Calculated properties

PET-OMat-S (machine-learned potential) gives MnFePd3Ni3 (P-4m2) (-1.6% biaxial strain in the (100) plane) a V/N of 13 Å³ per atom.